Computed values

r²SCAN predicts that TcTl2F7 (C2/c) has an energy above hull of 50 meV/atom, a cohesive energy of 3.89 eV/atom, a density of 6.54 g/cm³ and a formation energy with spin-orbit coupling of -2.190 eV/atom.
r²SCAN predicts that Eu2PdH4 (Pnma) has an energy above hull of 26 meV/atom, a cohesive energy of 3.18 eV/atom and a density of 7.24 g/cm³.